Task: estimate the r2SCAN+rVV10 result for CuAgV2O6 [R3] (remark: doubtful: it includes the strain energy of another functional's geometry).
Answer: energy of mixing ΔE_mix (reference states: CuVO3 and AgVO3, both in space group R-3) 26.47 meV per atom